{"formula": "Sn3Si5", "sg": "R3m", "case": "neutral Si vacancy (site 2 of 5), 32-atom cell, Si-rich", "xc": "PBE", "E_f [eV]": 1.57}
{"formula": "NbWSSe3", "sg": "P3m1", "case": "neutral Nb-on-W antisite, 24-atom cell, from the pure elements", "xc": "PET-MAD-S 1.6 (machine-learned potential)", "remark": "doubtful: it includes the strain energy of another functional's geometry", "E_f [eV]": -1.15}
{"formula": "Ge2Si", "sg": "P3m1", "case": "neutral Ge-on-Si antisite (site 2 of 4), 36-atom cell, Si-rich growth conditions", "xc": "PET-MAD-S 1.6 (machine-learned potential)", "E_f [eV]": -0.03}
{"formula": "W3S4Se2", "sg": "P3m1", "case": "neutral S vacancy (site 1 of 4), 36-atom cell, from the pure elements", "xc": "rev-vdW-DF2", "E_f [eV]": 3.63}
{"formula": "Zr4Pd2O", "sg": "Fd-3m", "case": "neutral O vacancy, 28-atom cell, from the pure elements", "xc": "PBEsol", "E_f [eV]": 6.13}
{"formula": "cobalt nickel silicide CoNi3Si8", "sg": "Cmmm", "case": "neutral Si vacancy (next to 2 Co, 2 Ni and 6 Si), 24-atom simulation cell, with respect to the elemental phases", "xc": "PBE", "E_f [eV]": 1.53}
{"formula": "Ge3Si2", "sg": "R-3m", "case": "neutral Si interstitial, 30-atom cell, Ge-rich growth conditions", "xc": "LDA", "remark": "doubtful: it includes the strain energy of another functional's geometry", "E_f [eV]": 2.99}
{"formula": "W-Mo compound WMo", "sg": "Cmme", "case": "neutral W vacancy, biaxial ε_∥ = -1.6% in (001) ({110} in cubic indices), 36 atoms/cell, W-rich chemical potentials", "xc": "MACE-MPA-0 (machine-learned potential)", "E_f [eV]": 2.87}
{"formula": "gallium aluminum antimonide Ga2Al3Sb5", "sg": "Cm", "case": "neutral Al-on-Ga antisite (site 2 of 2), 30-atom simulation cell, with respect to the elemental phases", "xc": "r²SCAN", "remark": "doubtful: it includes the strain energy of another functional's geometry", "E_f [eV]": -0.08}
{"formula": "Hf-Zr compound HfZr", "sg": "P-6m2", "case": "neutral Zr vacancy, 36-atom cell, Hf-rich growth conditions", "xc": "r²SCAN", "E_f [eV]": 2.41}
{"formula": "tungsten molybdenum nitride WMoN2", "sg": "P3m1", "case": "neutral Mo-on-W antisite, 36-atom simulation cell, with respect to the elemental phases", "xc": "LDA", "E_f [eV]": -0.13}
{"formula": "Zr4C3N", "sg": "Pm-3m", "case": "neutral Zr vacancy (next to 4 C and 2 N), 32-atom simulation cell, with respect to the elemental phases", "xc": "PBEsol", "E_f [eV]": 7.42}
{"formula": "niobium tungsten molybdenum sulfide NbW2MoS8", "sg": "P3m1", "case": "neutral S vacancy (site 3 of 8), 36-atom simulation cell, with respect to the elemental phases", "xc": "LDA", "remark": "doubtful: it includes the strain energy of another functional's geometry", "E_f [eV]": 3.14}
{"formula": "Si6Ge5Sn", "sg": "P1", "case": "neutral Si vacancy (site 4 of 6), 24-atom cell, from the pure elements", "xc": "rSCAN", "remark": "doubtful: it includes the strain energy of another functional's geometry", "E_f [eV]": 2.05}
{"formula": "TiSiC2", "sg": "R3m", "case": "neutral Ti interstitial, 28-atom simulation cell, with respect to the elemental phases", "xc": "RPBE", "remark": "doubtful: it includes the strain energy of another functional's geometry", "E_f [eV]": 1.89}
{"formula": "ruthenium iridium silicide RuIr2Si6", "sg": "P-3m1", "case": "neutral Si vacancy (next to 1 Ir, 3 Ru and 6 Si), 36-atom simulation cell, with respect to the elemental phases", "xc": "LAK", "remark": "doubtful: it includes the strain energy of another functional's geometry", "E_f [eV]": 0.21}
{"formula": "barium cadmium antimonide BaCd2Sb2", "sg": "P-3m1", "case": "neutral Cd interstitial, 30-atom simulation cell, with respect to the elemental phases", "xc": "SevenNet-l3i5 (machine-learned potential)", "E_f [eV]": 0.61}
{"formula": "LiLaIn6", "sg": "P4/mmm", "case": "neutral In vacancy (next to 8 In and 4 La), 32-atom cell, from the pure elements", "xc": "r²SCAN", "E_f [eV]": 0.72}
{"formula": "Mg-Cd-Cu compound Mg3CdCu8", "sg": "P-4m2", "case": "neutral Cu-on-Mg antisite (next to 12 Cu and 4 Mg), 24-atom simulation cell, with respect to the elemental phases", "xc": "LAK", "remark": "doubtful: it includes the strain energy of another functional's geometry", "E_f [eV]": 0.55}
{"formula": "AgCd2CCl", "sg": "Pm", "case": "neutral Cl vacancy, 30-atom simulation cell, with respect to the elemental phases", "xc": "LDA", "remark": "doubtful: it includes the strain energy of another functional's geometry", "E_f [eV]": 2.66}
{"formula": "YPtCu4", "sg": "F-43m", "case": "neutral Cu-on-Y antisite, 24-atom cell, from the pure elements", "xc": "LDA", "E_f [eV]": 3.06}
{"formula": "tungsten molybdenum nitride W4MoN5", "sg": "P-6m2", "case": "neutral N vacancy (site 3 of 3), 40-atom simulation cell, with respect to the elemental phases", "xc": "r²SCAN", "E_f [eV]": 0.18}
{"formula": "silver tantalum antimonide AgTa2Sb3", "sg": "P-4m2", "case": "neutral Sb vacancy (8-fold site), 24-atom simulation cell, with respect to the elemental phases", "xc": "PET-OMat-S (machine-learned potential)", "E_f [eV]": 2.24}
{"formula": "wurtzite SiGe", "case": "neutral Ge vacancy, 36-atom cell, Ge-rich growth conditions", "xc": "PBE", "E_f [eV]": 3.21}
{"formula": "Ge3Si3N8", "sg": "P-6", "case": "neutral interstitial Li, 28-atom simulation cell, with respect to the elemental phases", "xc": "PBE+D3(BJ)", "remark": "doubtful: it includes the strain energy of another functional's geometry", "E_f [eV]": 1.07}
{"formula": "MoSSe", "sg": "Cm", "case": "neutral Mo vacancy (site 2 of 3), 27-atom simulation cell, with respect to the elemental phases", "xc": "PBE+D3(BJ)", "E_f [eV]": 6.73}
{"formula": "C15 ZrMo2", "sg": "Fd-3m", "case": "neutral Zr vacancy, 24-atom cell, Mo-rich growth conditions", "xc": "PBE", "E_f [eV]": 5.00}
{"formula": "In4Al4As3Sb5", "sg": "Cm", "case": "neutral As vacancy (site 2 of 3), 48-atom simulation cell, with respect to the elemental phases", "xc": "PBEsol", "E_f [eV]": 3.30}
{"formula": "zirconium ruthenium carbide Zr2RuC", "sg": "P63/mmc", "case": "neutral Zr interstitial, 32-atom simulation cell, with respect to the elemental phases", "xc": "r²SCAN", "remark": "doubtful: the cell's symmetry or starting geometry may have kept it from a lower structure", "E_f [eV]": 3.00}
{"formula": "Sn4Ge7Si", "sg": "P3m1", "case": "neutral Sn vacancy (site 3 of 4), 36-atom simulation cell, with respect to the elemental phases", "xc": "rev-vdW-DF2", "remark": "doubtful: it includes the strain energy of another functional's geometry", "E_f [eV]": 1.28}
{"formula": "Nb2CAs MAX phase", "case": "neutral interstitial H, 32-atom simulation cell, with respect to the elemental phases", "xc": "rSCAN", "remark": "doubtful: it includes the strain energy of another functional's geometry", "E_f [eV]": 1.40}
{"formula": "molybdenum telluride MoTe2", "case": "neutral Mo-on-Te antisite (site 1 of 2) in a sheet, 36-atom cell, Te-rich growth conditions", "xc": "PBE", "E_f [eV]": 4.33}